Simulation summary

[r²SCAN+rVV10] orthorhombic Ca₂MnSe₃ (calcium manganese selenide) (Cmcm, No. 63): electron mass (along a) = 0.44 m_e, electron mass (along b) = 0.84 m_e, electron mass (along c) = 0.87 m_e
[r²SCAN] monoclinic RbC₄O₂N₂H₃S (C2/m, No. 12): electron mass (at 10° from c) = 1.2 m_e, electron mass (at 10° from the normal to the bc plane) = 6.6 m_e, electron mass (along b) = 28 m_e
[r²SCAN+rVV10] triclinic C₁₂H₁₂Dy₂N₂O₁₆ (P1̄, No. 2): electron mass (along b) = 2.9 m_e
[r²SCAN+rVV10] triclinic C₈H₁₈N₃OP (P1̄, No. 2): electron mass (at 5° from c) = 1.2 m_e, electron mass (at 27° from [1−10]) = 1.4 m_e, electron mass (at 12° from [110]) = 5.3 m_e
[r²SCAN] monoclinic CsNS₂O₄F₂ (P2₁/c, No. 14): electron mass (at 2° from the normal to the ab plane) = 0.58 m_e, electron mass (along b) = 0.61 m_e, electron mass (at 2° from a) = 0.68 m_e
[r²SCAN+rVV10] orthorhombic RbP₇ (rubidium phosphide) (Pbcm, No. 57): electron mass (along a) = 1.2 m_e, electron mass (along b) = 2.3 m_e, electron mass (along c) = 2.4 m_e
[r²SCAN+rVV10] rhombohedral KErS₂ (potassium erbium sulfide) (R3̄m, No. 166): electron mass (in the ab plane) = 0.48 m_e, electron mass (along c) = 0.70 m_e
[r²SCAN] trigonal RbHgIrF₆ (rubidium mercury iridium fluoride) (P312, No. 149): electron mass (in the ab plane) = 1.1 m_e, electron mass (along c) = 1.4 m_e
[r²SCAN+rVV10] C7H7CaNO6 (C2/c): electron mass (at 5° from c) = 3.5 m_e, electron mass (at 5° from the normal to the bc plane) = 6.3 m_e, electron mass (along b) = 6.9 m_e
[r²SCAN] orthorhombic Na₂BiAcF₈ (sodium bismuth actinium fluoride) (Pmmm, No. 47): electron mass (along a) = 0.62 m_e, electron mass (along b) = 0.97 m_e, electron mass (along c) = 2.5 m_e
[r²SCAN+U] orthorhombic NaAgFeCl₄ (sodium silver iron chloride) (I2₁2₁2₁, No. 24): electron mass (along b) = 21 m_e
[r²SCAN+U] triclinic CuMn₂Fe₃(PO₄)₆ (P1, No. 1): electron mass (along b) = 1.5 m_e, electron mass (at 16° from the normal to the bc plane) = 7.3 m_e, electron mass (at 17° from c) = 12 m_e